At the PBEsol level, CaAuAl [Pnma] shows a density of states N(E) averaged over approximately EF ± 0.4 eV of 0.450 states/eV per atom.
At the PBEsol level, a thin film exposing the (10-10) face of Sc3RuPt2 (about 12 Å thick ({211} on the underlying cubic axes), with Ir for the outermost Pt) (remark: doubtful) shows a density of states N(E) averaged over approximately EF ± 0.2 eV of 0.617 states/eV per atom.
At the HSE06 level, orthorhombic MgZn2Te3 [Cmc2_1] shows a theoretical direct band gap of 2.396 eV.
At the HISS level, the (11-20) facet of α-SrUO4 (5.8 Å film) shows an electron affinity χ of 1.89 eV.